Calculated properties

PET-MAD-S 1.6 (machine-learned potential) run on Mg3Te2S in Cc, -1.5% biaxial strain in the (001) plane finished: elastic strain energy = 3.427 meV per atom, ⟨σ∥⟩ (tension positive) = -1.251 GPa
LDA (VWN) run on A15 Nb₃Pt finished: N(E) within ~0.4 eV of EF = 1.110 states/eV per atom